Simulation summary

1. PrCdAsO in P4/nmm, #129: r²SCAN average electron effective mass 0.47 m₀
2. La2NiGe3 in Fmmm: r²SCAN minimum Ni–Ge interatomic distance 2.31 Å, minimum La–Ge interatomic distance 3.24 Å
3. RuRhCuGe in F4̄3m, #216: r²SCAN average Bader charge of Ru -0.24 e, average Bader charge of Rh -0.41 e, average Bader charge of Cu 0.24 e, average Bader charge of Ge 0.41 e
4. ScInTe₂ in R3̄m, #166: r2SCAN+rVV10 average volume per atom 30 Å^3/atom
5. Sr₄NpN₄ in C2/m, #12: HSE computed bandgap energy 0.1 eV
6. ScPtAl₄Ge₂ in R3̄m, #166: r²SCAN reflectivity for light of wavelength 450 nm 53 %, reflectivity for light of wavelength 550 nm 56 %, reflectivity for light of wavelength 633 nm 53 %, reflectivity for light of wavelength 650 nm 52 %
7. Fe₃Zn₅ in Cmmm, #65: r²SCAN unscreened intraband plasma energy 6.18 eV, minimum Drude plasma frequency over polarization directions 5.69 eV, lowest plasmon energy ħω_pl 14.39 eV, negative of the ratio of the real to the imaginary part of the permittivity at 633 nm 0.30, absorptance averaged over the solar spectrum in the opaque limit 37 %, T_lum (film thickness 10 nm) 32 %
8. Sc₈CSe₄S₃ in R3̄m, #166: r²SCAN average Bader charge of Sc 1.64 e, average Bader charge of C -2.41 e, average Bader charge of Se -1.43 e, average Bader charge of S -1.65 e